tetragonal InRh2Ca2 in P4/mbm, #127 by DFT (r2SCAN) -> C11 137 GPa, C12 79.2 GPa, C13 46.4 GPa, C33 107 GPa, C44 32.0 GPa, C66 46.6 GPa
tetragonal Sn4InPd3Sr2 in P-4m2, #115 by DFT (r2SCAN) -> interband part of Im ε(ω) at a photon energy of 3 eV 8.9, interband part of Im ε(ω) at a photon energy of 5 eV 6.0
orthorhombic PdIr5V2 in Amm2, #38 by DFT (r2SCAN) -> minimum V–Ir interatomic distance 2.66 Å, shortest Ir–Ir distance 2.68 Å, minimum Ir–Pd interatomic distance 2.68 Å
triclinic C16H15CdClN2O2S in P-1, #2 by r2SCAN+rVV10 -> C44 5.7 GPa, C55 6.1 GPa, C66 9.2 GPa, C14 -0.5 GPa, C15 2.0 GPa, C16 -3.9 GPa
tetragonal TlCl2 in I4_1/a, #88 by r2SCAN+rVV10 -> electron band mass 1.30 m_0
orthorhombic Bi4Ba3Li4 in Immm, #71 by r2SCAN+rVV10 -> density of states at the Fermi level 0.14 per eV per atom
tetragonal CuIr4Ca2Ge3 in P-4m2, #115 by DFT (r2SCAN) -> K_0 152 GPa
Rb2K3TcO6 in C2/m by DFT (r2SCAN) -> formation enthalpy -1.66 eV per atom
monoclinic ZnOsTh2 in P2_1/m, #11 by DFT (r2SCAN) -> formation enthalpy -0.34 eV per atom
tetragonal AlZn7Ca2 in P-4m2, #115 by DFT (r2SCAN) -> number of electrons in occupied 3d states per Zn atom 10, occupied Zn 3d band center relative to the Fermi level -7.47 eV, number of electrons in occupied 3p states per Al atom 3.4, occupied Al 3p band center relative to the Fermi level -2.71 eV
α-LaSc3B4O12 by DFT (r2SCAN) -> hole effective mass along the b axis 1.6 m_0, effective hole mass along a direction 2° from the a axis 3.2 m_0, hole effective mass at 2° from the c* axis 6.1 m_0
orthorhombic Ni2Mg3Gd2 in Cmmm, #65 by DFT (r2SCAN) (remark: metallic, and in good metals electrons carry most of the heat) -> κ_e at 300 K (Wiedemann–Franz, PBEsol) 27 W m-1 K-1, K/μ 2.61, compressional wave velocity 3.83 km s⁻¹, transverse acoustic velocity 1.93 km s⁻¹, v_m 2.16 km s⁻¹, Debye temperature θ_D 231 K, theoretical minimum κ_L 0.55 W m-1 K-1
tetragonal Sn4PtNi3La2 in P-4m2, #115 by DFT (r2SCAN) -> number of electrons in occupied 5d states per Pt atom 9.0, occupied Pt 5d band center relative to the Fermi level -3.49 eV, number of electrons in occupied 5s states per Sn atom 1.4, occupied Sn 5s band center relative to the Fermi level -7.76 eV, number of electrons in occupied 5p states per Sn atom 2.8, occupied Sn 5p band center relative to the Fermi level -2.98 eV
tetragonal AlNi7Ge2 in I4/mmm, #139 by DFT (r2SCAN) -> width of the hyperbolic region 0.00 eV, mean imaginary dielectric constant ε₂ due to interband transitions at wavelengths of 800 to 2500 nm 53
tetragonal VNb14Ti in P4/mmm, #123 by DFT (r2SCAN) -> formation enthalpy 0.02 eV per atom
tetragonal Ga3Zn4MgLa2 in P-4m2, #115 by DFT (r2SCAN) -> number of electrons in occupied 5d states per La atom 2.5, occupied La 5d band center relative to the Fermi level -1.99 eV, number of electrons in occupied 4f states per La atom 0.1, occupied La 4f band center relative to the Fermi level -1.47 eV, number of electrons in occupied 3d states per Zn atom 9.9, occupied Zn 3d band center relative to the Fermi level -7.41 eV
Ba2CrO4 in P21/m by r2SCAN+U shifted to the HSE06 gap -> direct absorption onset at α = 1 μm⁻¹ 3.48 eV, calculated optical absorption onset relative to E_g 0.02 eV, direct absorption onset at α = 10 μm⁻¹ 3.58 eV, 589 nm absorption coefficient due to k-conserving transitions 0.00 per μm, ideal solar conversion efficiency of a 0.5 micron thick PV cell without phonon-assisted absorption 1.3 %
La2ScPt3Sn4 in P-4m2 by DFT (r2SCAN) -> mean Bader basin volume V_Bader of La 23.3 Å³, mean Bader basin volume V_Bader of Sc 12.3 Å³, mean Bader basin volume V_Bader of Pt 27.5 Å³, mean Bader basin volume V_Bader of Sn 23.5 Å³
V3W in Immm by DFT (r2SCAN) -> density of states at the Fermi level 1.27 per eV per atom
tetragonal Sn2Pt9Sc in P4/mmm, #123 by DFT (r2SCAN) -> mean imaginary dielectric constant ε₂ due to interband transitions at wavelengths of 800 to 2500 nm 31
tetragonal RhMg4 in I4/m, #87 by DFT (r2SCAN) -> formation enthalpy -0.28 eV per atom
tetragonal CrNb4Si3 in I4/mcm, #140 by DFT (r2SCAN) -> K_0 188 GPa
monoclinic UK2Br4Cl2 in C2/m, #12 by hybrid DFT (HSE06) -> calculated direct band gap 3.07 eV
SrCa2PdPt6B2 in R-3m by DFT (r2SCAN) -> width of the hyperbolic region 0.00 eV, mean imaginary dielectric constant ε₂ due to interband transitions at wavelengths of 800 to 2500 nm 43